1. Ru$_2$FePd$_5$ (No. 139): DFT-PBEsol (remark: not the ground state) magnetization M 0.46 μB/atom
2. ordered ZnS$_{0.5}$Se$_{0.25}$Te$_{0.25}$ (No. 121): r2SCAN+rVV10 ΔH$_f$ -0.81 eV per atom
3. ordered ZnAl$_{0.5}$In$_{1.5}$O$_4$ (No. 166): DFT-PBEsol Voigt–Reuss–Hill shear modulus 67.91 GPa, VRH Young's modulus 178.0 GPa, highest zone-center phonon frequency of the computed cell 613.3 1/cm, formation energy referenced to the Fd-3m phases of ZnAl$_2$O$_4$ and ZnIn$_2$O$_4$ 48.59 meV/atom, Voigt-Reuss-Hill Poisson ratio ν$_{VRH}$ 0.310, aggregate compressional wave velocity V$_P$ 6.269 km/s
4. Pt$_3$Se$_8$ (No. 148): MACE-MPA-0 (machine-learned potential) ΔH$_f$ -0.24 eV per atom
5. C15 TaCo$_2$: SevenNet-0 (machine-learned potential) ΔH$_f$ -0.25 eV per atom
6. ordered Al$_{1.5}$Ga$_{0.5}$SbBi (No. 42): PET-OMat-S (machine-learned potential) (remark: without LO-TO splitting) ω$_{max}$(Γ) 304 1/cm
7. V6Sn2O (P-3m1): MACE-MPA-0 (machine-learned potential) (remark: doubtful: it relaxed to a cell whose proportions differ from the given one's by over 8%) softest optical mode frequency at q = 0 (negative if unstable) 74.87 1/cm
8. ordered In$_{0.375}$Ga$_{0.625}$Se$_{0.625}$S$_{0.375}$ (No. 156), at 3 GPa: r2SCAN+D3(BJ) volume per atom 23.3 Å³/atom
9. V$_2$SnPtS$_8$ (No. 156): rVV10 (remark: without LO-TO splitting) ω$_{max}$(Γ) 362 1/cm
10. Hg$_2$Zn$_4$S$_3$Se$_3$ (No. 156): DFT-r2SCAN hole effective mass (harmonic mean over directions) 0.299 m0
11. Ti2MoAl (Fm-3m): DFT-PBEsol ΔH$_f$ -0.32 eV per atom
12. MoTiSiGe$_3$ (No. 5): DFT-PBEsol bulk modulus 156 GPa
13. Na$_2$NiZnO$_4$ (No. 10): DFT-PBEsol electronic density of states near the Fermi level (within about 0.2 eV) 0.372 states/eV per atom, Voigt–Reuss–Hill shear modulus 63.07 GPa, VRH Young's modulus 161.1 GPa, Voigt-Reuss-Hill Poisson ratio ν$_{VRH}$ 0.277, aggregate compressional wave velocity V$_P$ 6.516 km/s, transverse acoustic velocity v$_T$ in polycrystalline form 3.620 km/s
14. Nb$_6$CN$_2$ (No. 149): BEEF-vdW electronic density of states near the Fermi level (within about 0.2 eV) 0.349 states/eV per atom
15. PdF3 (R-3c): TASK computed E$_{gap}$ 0.00 eV
16. Nb3Co4Zn (R-3m), on the lattice of Cr3Co4Zn: PBEsol+DMFT largest screened d-shell local moment in the paramagnetic phase 0.306 μB, largest unscreened (instantaneous) d-shell local moment 1.731 μB, mass enhancement m*/m 1.375